When the (010) surface of Zr2Ni3 in Cmcm (no spin) is calculated with r2SCAN, the surface energy σ is 1.65 J m-2.